Relaxed structures from a DFT study of the reaction SiCl4 → SiCl3* + Cl* (dissociative adsorption) on bare Ta(110)

They can include metastable forms and reference structures, such as a clean host or a free molecule. Learned potentials proposed many of the starting structures, and made any amorphous part.

A slab (Cl4SiTa64), relaxed in r2SCAN+rVV10 with the first 32 atoms held:
69
Lattice="11.4097 0 0 -3.8032 10.7572 0 0 0 27.5" pbc="T T F"
Ta 0.951 1.345 6
Ta 3.803 1.345 6
Ta 6.656 1.345 6
Ta 9.508 1.345 6
Ta 0 4.034 6
Ta 2.852 4.034 6
Ta 5.705 4.034 6
Ta 8.557 4.034 6
Ta -0.951 6.723 6
Ta 1.902 6.723 6
Ta 4.754 6.723 6
Ta 7.606 6.723 6
Ta -1.902 9.412 6
Ta 0.951 9.412 6
Ta 3.803 9.412 6
Ta 6.656 9.412 6
Ta 0 0 8.329
Ta 2.852 0 8.329
Ta 5.705 0 8.329
Ta 8.557 0 8.329
Ta -0.951 2.689 8.329
Ta 1.902 2.689 8.329
Ta 4.754 2.689 8.329
Ta 7.606 2.689 8.329
Ta -1.902 5.379 8.329
Ta 0.951 5.379 8.329
Ta 3.803 5.379 8.329
Ta 6.656 5.379 8.329
Ta -2.852 8.068 8.329
Ta 0 8.068 8.329
Ta 2.852 8.068 8.329
Ta 5.705 8.068 8.329
Ta 0.946 1.344 10.639
Ta 3.801 1.345 10.645
Ta 6.657 1.348 10.643
Ta 9.509 1.344 10.635
Ta 8.554 4.032 10.642
Ta 7.606 6.725 10.645
Ta -1.897 9.41 10.65
Ta 6.655 9.417 10.639
Ta 0.003 4.035 10.653
Ta 2.85 4.043 10.664
Ta 5.698 4.038 10.655
Ta -0.945 6.717 10.653
Ta 1.908 6.719 10.682
Ta 4.746 6.723 10.664
Ta 0.958 9.408 10.653
Ta 3.803 9.409 10.652
Ta 2.841 0.007 12.893
Ta 5.704 0.019 12.877
Ta 8.555 0.005 12.872
Ta 11.403 0.005 12.882
Ta 1.897 2.678 12.863
Ta 4.771 2.659 12.882
Ta 7.615 2.683 12.893
Ta 10.453 2.69 12.872
Ta 6.69 5.373 12.882
Ta 9.491 5.373 12.878
Ta -0.037 8.095 12.867
Ta 5.714 8.077 12.864
Ta 8.546 8.077 12.892
Ta 0.942 5.367 12.965
Ta 3.84 5.353 12.965
Ta 2.859 8.079 12.96
Cl 0.793 5.438 15.849
Cl 4.091 5.177 15.874
Cl 2.72 8.19 15.868
Si 2.517 6.277 16.558
Cl 2.494 6.277 18.573

A slab (Cl4SiTa64), relaxed in r2SCAN+rVV10 with the first 32 atoms held:
69
Lattice="11.4097 0 0 -3.8032 10.7572 0 0 0 27.5" pbc="T T F"
Ta 0.951 1.345 6
Ta 3.803 1.345 6
Ta 6.656 1.345 6
Ta 9.508 1.345 6
Ta 0 4.034 6
Ta 2.852 4.034 6
Ta 5.705 4.034 6
Ta 8.557 4.034 6
Ta -0.951 6.723 6
Ta 1.902 6.723 6
Ta 4.754 6.723 6
Ta 7.606 6.723 6
Ta -1.902 9.412 6
Ta 0.951 9.412 6
Ta 3.803 9.412 6
Ta 6.656 9.412 6
Ta 0 0 8.329
Ta 2.852 0 8.329
Ta 5.705 0 8.329
Ta 8.557 0 8.329
Ta -0.951 2.689 8.329
Ta 1.902 2.689 8.329
Ta 4.754 2.689 8.329
Ta 7.606 2.689 8.329
Ta -1.902 5.379 8.329
Ta 0.951 5.379 8.329
Ta 3.803 5.379 8.329
Ta 6.656 5.379 8.329
Ta -2.852 8.068 8.329
Ta 0 8.068 8.329
Ta 2.852 8.068 8.329
Ta 5.705 8.068 8.329
Ta 0.95 1.349 10.639
Ta 3.808 1.342 10.649
Ta 0.001 4.033 10.634
Ta 2.847 4.034 10.639
Ta 5.702 4.034 10.645
Ta 8.559 4.037 10.642
Ta -0.954 6.72 10.642
Ta -1.903 9.415 10.644
Ta 6.664 1.34 10.653
Ta 9.508 1.341 10.652
Ta 1.905 6.724 10.651
Ta 4.751 6.732 10.663
Ta 7.6 6.728 10.655
Ta 0.958 9.406 10.653
Ta 3.81 9.407 10.682
Ta 6.647 9.412 10.664
Ta 0.008 0.008 12.864
Ta 2.841 0.01 12.89
Ta 5.67 0.027 12.867
Ta 1.893 2.695 12.883
Ta 4.74 2.698 12.89
Ta 7.607 2.708 12.878
Ta 10.456 2.693 12.871
Ta 6.672 5.346 12.881
Ta -1.894 5.372 12.894
Ta 0.946 5.381 12.87
Ta 3.797 5.368 12.864
Ta -2.816 8.063 12.881
Ta -0.018 8.06 12.877
Ta 8.564 0.01 12.964
Ta 5.743 8.041 12.969
Ta 2.844 8.059 12.967
Cl 2.693 8.13 15.842
Cl 8.43 0.121 15.851
Cl 5.99 7.862 15.857
Si 4.421 8.967 16.545
Cl 4.402 8.972 18.561

A slab (Cl4SiTa64), relaxed in r2SCAN+rVV10 with the first 32 atoms held:
69
Lattice="11.4097 0 0 -3.8032 10.7572 0 0 0 27.5" pbc="T T F"
Ta 0.951 1.345 6
Ta 3.803 1.345 6
Ta 6.656 1.345 6
Ta 9.508 1.345 6
Ta 0 4.034 6
Ta 2.852 4.034 6
Ta 5.705 4.034 6
Ta 8.557 4.034 6
Ta -0.951 6.723 6
Ta 1.902 6.723 6
Ta 4.754 6.723 6
Ta 7.606 6.723 6
Ta -1.902 9.412 6
Ta 0.951 9.412 6
Ta 3.803 9.412 6
Ta 6.656 9.412 6
Ta 0 0 8.329
Ta 2.852 0 8.329
Ta 5.705 0 8.329
Ta 8.557 0 8.329
Ta -0.951 2.689 8.329
Ta 1.902 2.689 8.329
Ta 4.754 2.689 8.329
Ta 7.606 2.689 8.329
Ta -1.902 5.379 8.329
Ta 0.951 5.379 8.329
Ta 3.803 5.379 8.329
Ta 6.656 5.379 8.329
Ta -2.852 8.068 8.329
Ta 0 8.068 8.329
Ta 2.852 8.068 8.329
Ta 5.705 8.068 8.329
Ta 0.949 1.344 10.638
Ta 3.803 1.341 10.644
Ta 6.656 1.348 10.645
Ta 9.511 1.345 10.64
Ta 0 4.03 10.639
Ta 8.554 4.036 10.649
Ta -0.946 6.721 10.648
Ta -1.899 9.413 10.645
Ta 6.653 9.413 10.646
Ta 2.856 4.039 10.66
Ta 5.698 4.038 10.653
Ta 1.911 6.725 10.666
Ta 4.745 6.723 10.676
Ta 7.6 6.726 10.65
Ta 0.957 9.408 10.656
Ta 3.803 9.408 10.659
Ta 0.002 0.001 12.878
Ta 2.842 0.003 12.892
Ta 5.695 0.027 12.881
Ta 8.559 0.008 12.867
Ta -0.947 2.684 12.882
Ta 1.906 2.682 12.871
Ta 4.755 2.674 12.877
Ta 7.621 2.685 12.892
Ta -1.895 5.373 12.89
Ta 0.946 5.371 12.858
Ta 6.684 5.359 12.873
Ta -2.841 8.07 12.88
Ta -0.033 8.077 12.886
Ta 5.704 8.069 12.892
Ta 3.806 5.361 12.998
Ta 2.833 8.098 12.97
Cl 3.759 5.209 15.817
Cl 2.536 8.277 15.859
Cl 5.8 7.826 16.298
Si 3.969 7.066 16.673
Cl 3.659 6.9 18.658

A slab (Cl4SiTa64), relaxed in r2SCAN+rVV10 with the first 32 atoms held:
69
Lattice="11.4097 0 0 -3.8032 10.7572 0 0 0 27.5" pbc="T T F"
Ta 0.951 1.345 6
Ta 3.803 1.345 6
Ta 6.656 1.345 6
Ta 9.508 1.345 6
Ta 0 4.034 6
Ta 2.852 4.034 6
Ta 5.705 4.034 6
Ta 8.557 4.034 6
Ta -0.951 6.723 6
Ta 1.902 6.723 6
Ta 4.754 6.723 6
Ta 7.606 6.723 6
Ta -1.902 9.412 6
Ta 0.951 9.412 6
Ta 3.803 9.412 6
Ta 6.656 9.412 6
Ta 0 0 8.329
Ta 2.852 0 8.329
Ta 5.705 0 8.329
Ta 8.557 0 8.329
Ta -0.951 2.689 8.329
Ta 1.902 2.689 8.329
Ta 4.754 2.689 8.329
Ta 7.606 2.689 8.329
Ta -1.902 5.379 8.329
Ta 0.951 5.379 8.329
Ta 3.803 5.379 8.329
Ta 6.656 5.379 8.329
Ta -2.852 8.068 8.329
Ta 0 8.068 8.329
Ta 2.852 8.068 8.329
Ta 5.705 8.068 8.329
Ta 0.949 1.349 10.638
Ta 3.807 1.342 10.649
Ta 0.001 4.033 10.634
Ta 2.848 4.034 10.638
Ta 5.702 4.035 10.645
Ta 8.559 4.037 10.642
Ta -0.953 6.721 10.642
Ta -1.903 9.415 10.645
Ta 6.663 1.341 10.653
Ta 9.508 1.342 10.651
Ta 1.904 6.724 10.651
Ta 4.751 6.732 10.663
Ta 7.6 6.728 10.656
Ta 0.957 9.407 10.652
Ta 3.809 9.408 10.683
Ta 6.647 9.412 10.663
Ta 0.007 0.007 12.865
Ta 2.841 0.01 12.89
Ta 5.67 0.025 12.866
Ta 1.894 2.695 12.882
Ta 4.741 2.698 12.89
Ta 7.608 2.71 12.876
Ta 10.455 2.692 12.872
Ta 6.672 5.349 12.881
Ta -1.892 5.372 12.891
Ta 0.946 5.381 12.872
Ta 3.799 5.37 12.864
Ta -2.819 8.062 12.881
Ta -0.018 8.061 12.876
Ta 8.563 0.012 12.961
Ta 5.742 8.041 12.958
Ta 2.843 8.059 12.961
Cl 8.43 0.123 15.867
Cl 5.987 7.867 15.905
Cl 2.693 8.142 15.866
Si 4.418 8.976 16.577
Cl 4.384 8.999 18.592

A slab (Cl4SiTa64), relaxed in r2SCAN+rVV10 with the first 32 atoms held:
69
Lattice="11.4097 0 0 -3.8032 10.7572 0 0 0 27.5" pbc="T T F"
Ta 0.951 1.345 6
Ta 3.803 1.345 6
Ta 6.656 1.345 6
Ta 9.508 1.345 6
Ta 0 4.034 6
Ta 2.852 4.034 6
Ta 5.705 4.034 6
Ta 8.557 4.034 6
Ta -0.951 6.723 6
Ta 1.902 6.723 6
Ta 4.754 6.723 6
Ta 7.606 6.723 6
Ta -1.902 9.412 6
Ta 0.951 9.412 6
Ta 3.803 9.412 6
Ta 6.656 9.412 6
Ta 0 0 8.329
Ta 2.852 0 8.329
Ta 5.705 0 8.329
Ta 8.557 0 8.329
Ta -0.951 2.689 8.329
Ta 1.902 2.689 8.329
Ta 4.754 2.689 8.329
Ta 7.606 2.689 8.329
Ta -1.902 5.379 8.329
Ta 0.951 5.379 8.329
Ta 3.803 5.379 8.329
Ta 6.656 5.379 8.329
Ta -2.852 8.068 8.329
Ta 0 8.068 8.329
Ta 2.852 8.068 8.329
Ta 5.705 8.068 8.329
Ta 9.504 1.343 10.637
Ta 3.795 1.353 10.624
Ta 6.652 1.356 10.622
Ta 0.008 4.02 10.629
Ta 2.859 4.026 10.616
Ta 5.698 4.024 10.613
Ta 8.548 4.022 10.618
Ta 0.951 9.448 10.595
Ta 3.797 9.436 10.613
Ta 6.632 9.408 10.648
Ta 0.938 1.343 10.656
Ta -0.954 6.723 10.672
Ta 1.906 6.729 10.674
Ta 4.755 6.734 10.711
Ta 7.607 6.73 10.697
Ta -1.917 9.414 10.691
Ta 0.11 8.228 12.837
Ta 8.492 0.019 12.882
Ta 11.267 0.031 12.905
Ta 5.652 0.052 12.893
Ta -0.935 2.675 12.873
Ta 1.95 2.723 12.86
Ta 4.779 2.678 12.873
Ta 7.6 2.681 12.882
Ta 9.461 5.248 12.894
Ta 0.889 5.341 12.912
Ta 3.798 5.286 12.938
Ta 6.634 5.282 12.916
Ta 2.859 8.196 12.895
Ta 2.824 0.067 12.963
Ta -2.756 8.029 13.044
Ta 5.669 8.13 13.006
Si -0.736 6.675 14.598
Cl 7.093 6.947 14.787
Cl 3.903 6.983 14.797
Cl -2.502 9.964 14.81
Cl -0.869 6.693 16.665
